DFT results

With PBEsol, we obtain for HfWTi2Si4 (Pmm2) (at 12 GPa) an electronic density of states near the Fermi level (within about 0.2 eV) of 0.432 states/eV per atom.
Calculations on InB$_{2}$P$_{2}$Sb (P3m1, trigonal) (lattice parameters set to GaB$_{2}$P$_{2}$Sb values) with MS2 yield an electronic density of states near the Fermi level (within about 0.2 eV) of 0.108 states/eV per atom.
Calculations on HfWMn$_{4}$ (F$\bar{4}$3m, cubic) with MS2 yield an electronic density of states near the Fermi level (within about 0.2 eV) of 1.255 states/eV per atom.
With HSEsol, we obtain for In$_{3}$Se (I4/mmm, tetragonal) an electronic density of states near the Fermi level (within about 0.2 eV) of 0.318 states/eV per atom and a relative total energy (Imm2 phase taken as zero) of 91.03 meV atom⁻¹.
With r²SCAN, we obtain for Ta2Mn3Al (P4/mmm) an electronic density of states near the Fermi level (within about 0.2 eV) of 0.442 states/eV per atom, a spin polarization around the Fermi energy of -5.17 % and a largest atomic spin magnetic moment of 3.281 μB.
Calculations on Pd$_{2}$Cd (P6$_{3}$/mmc, hexagonal) with WC yield an electronic density of states near the Fermi level (within about 0.2 eV) of 0.350 states/eV per atom.
With WC, we obtain for PtAgRu$_{6}$ (P2/m, monoclinic) (lattice parameters set to CoAgRu$_{6}$ values) an electronic density of states near the Fermi level (within about 0.2 eV) of 0.883 states/eV per atom.
With TM, we obtain for LuCu$_{2}$Si (Cmcm, orthorhombic) ((100)-plane biaxial strain: +2%) an electronic density of states near the Fermi level (within about 0.2 eV) of 0.390 states/eV per atom.
Calculations on BaAlBr6 (Fm-3m) (at 3 GPa) with MS-B86bl yield an electronic density of states near the Fermi level (within about 0.2 eV) of 1.201 states/eV per atom.
Calculations on CoNiGeSi (Pm, monoclinic) ((001)-plane biaxial strain: +0.5%) with LDA yield an electronic density of states near the Fermi level (within about 0.2 eV) of 0.352 states/eV per atom.
With HSE06, we obtain for Pt$_{2}$Si$_{3}$ (P$\bar{3}$m1, trigonal) an electronic density of states near the Fermi level (within about 0.2 eV) of 0.356 states/eV per atom.
With PBEsol, we obtain for Co2Ga2Ge (P-3m1) (-1% biaxial strain in the (0001) plane) an electronic density of states near the Fermi level (within about 0.2 eV) of 0.635 states/eV per atom, an elastic strain energy of 2.929 meV atom⁻¹ and an average in-plane stress (tensile positive) of -3.416 GPa.
With r²SCAN, we obtain for TiWIr6 (P-6m2) an electronic density of states near the Fermi level (within about 0.2 eV) of 0.367 states/eV per atom, a Hill-averaged shear modulus G$_{H}$ of 207.6 GPa, a Young's modulus E in the Hill approximation of 520.0 GPa, a stiffness matrix element C11 of 649.9 GPa, a stiffness matrix element C12 of 205.2 GPa and a stiffness matrix element C13 of 184.9 GPa.
With r²SCAN, we obtain for Hf3Fe (Cmcm) (+3% biaxial strain in the (001) plane) an electronic density of states near the Fermi level (within about 0.2 eV) of 1.125 states/eV per atom, an elastic strain energy of 17.91 meV atom⁻¹ and an average in-plane stress (tensile positive) of 4.930 GPa.
With PBEsol, we obtain for V$_{2}$MoGe$_{2}$ (P4/mbm, tetragonal) (+2% equibiaxial strain in (110), other strain components zero) an electronic density of states near the Fermi level (within about 0.2 eV) of 0.979 states/eV per atom, an elastic strain energy of 13.80 meV atom⁻¹ and an average in-plane stress (tensile positive) of 7.692 GPa.
Calculations on δ-VN (at 8 gigapascals) with HSE06 yield an electronic density of states near the Fermi level (within about 0.2 eV) of 0.593 states/eV per atom and an average band velocity magnitude at E$_{F}$ of 6.308 10⁵ m/s.
Calculations on Sr$_{2}$WTiO$_{6}$ (C2/m, monoclinic) with HISS yield an electronic density of states near the Fermi level (within about 0.2 eV) of 0.240 states/eV per atom.
With PBEsol, we obtain for Ti$_{2}$V$_{2}$C$_{3}$ (R3m, rhombohedral) ((0001)-plane biaxial strain: -2%) an electronic density of states near the Fermi level (within about 0.2 eV) of 0.456 states/eV per atom, an elastic strain energy of 12.38 meV atom⁻¹ and an average in-plane stress (tensile positive) of -9.805 GPa.
With TM, we obtain for Y$_{3}$PdZn$_{2}$ (P4/mmm, tetragonal) (under uniaxial strain of +1.2% in the [001] direction) an electronic density of states near the Fermi level (within about 0.2 eV) of 0.721 states/eV per atom.
With LAK, we obtain for Pd5SnP (P4/mmm) an electronic density of states near the Fermi level (within about 0.2 eV) of 0.468 states/eV per atom.
With r2SCAN+D4, we obtain for BaCu$_{2}$P$_{2}$ (P4/nmm, tetragonal) an electronic density of states near the Fermi level (within about 0.2 eV) of 0.382 states/eV per atom.
Calculations on LaPtSn$_{2}$Si (I4mm, tetragonal) with HSE06 yield an electronic density of states near the Fermi level (within about 0.2 eV) of 0.210 states/eV per atom.
With LDA, we obtain for LaCoPtSi$_{2}$ (P4/nmm, tetragonal) an electronic density of states near the Fermi level (within about 0.2 eV) of 0.601 states/eV per atom, a spin polarization around the Fermi energy of 4.21 % and a largest atomic spin magnetic moment of 0.469 μB.
With PBEsol, we obtain for CrCo$_{2}$ (Cmcm, orthorhombic) (+2% equibiaxial strain in (001), other strain components zero) an electronic density of states near the Fermi level (within about 0.2 eV) of 1.166 states/eV per atom, an elastic strain energy of 17.03 meV atom⁻¹ and an average in-plane stress (tensile positive) of 12.55 GPa.
With HSE06, we obtain for TiVCSi (P$\bar{3}$m1, trigonal) (under uniaxial strain of -1.6% in the [0001] direction) an electronic density of states near the Fermi level (within about 0.2 eV) of 0.303 states/eV per atom, an elastic strain energy of 3.297 meV atom⁻¹ and a σ (uniaxial, tension positive) of -5.259 GPa.
With LDA, we obtain for V$_{2}$MoNi (P4/mmm, tetragonal) (at 3 gigapascals) an electronic density of states near the Fermi level (within about 0.2 eV) of 1.270 states/eV per atom.
Calculations on LaPtAs (I4$_{1}$md, tetragonal) with PBEsol+SOC yield an electronic density of states near the Fermi level (within about 0.2 eV) of 0.495 states/eV per atom.
Calculations on CrB-type ScSi (at 2 gigapascals) with MS1 yield an electronic density of states near the Fermi level (within about 0.2 eV) of 0.480 states/eV per atom and an average band velocity magnitude at E$_{F}$ of 4.660 10⁵ m/s.
With PBEsol, we obtain for Y2CoWO6 (R-3) (on the lattice of Y2CoCrO6) (remark: doubtful) an electronic density of states near the Fermi level (within about 0.2 eV) of 0.312 states/eV per atom and a spin polarization around the Fermi energy of 48.10 %.
Calculations on ordered Hf$_{0.5}$Zr$_{0.5}$IrCoCd (P$\bar{4}$m2, tetragonal) with MGGAC yield an electronic density of states near the Fermi level (within about 0.2 eV) of 0.229 states/eV per atom.
With TM, we obtain for Ta7Mo (I4/mmm) (+0.5% biaxial strain in the (001) plane) an electronic density of states near the Fermi level (within about 0.2 eV) of 1.188 states/eV per atom, an elastic strain energy of 0.671 meV atom⁻¹ and an average in-plane stress (tensile positive) of 1.202 GPa.
With vdW-DF2, we obtain for Al$_{4}$N$_{3}$P (Amm2, orthorhombic) an electronic density of states near the Fermi level (within about 0.2 eV) of 0.021 states/eV per atom, a Hill-averaged shear modulus G$_{H}$ of 87.58 GPa, a Young's modulus E in the Hill approximation of 215.2 GPa, a Poisson's ratio ν$_{H}$ in the Hill approximation of 0.229, a Vickers hardness (empirical model) of 13.22 GPa and a longitudinal wave speed c$_{L}$ in a polycrystal of 9.400 km/s.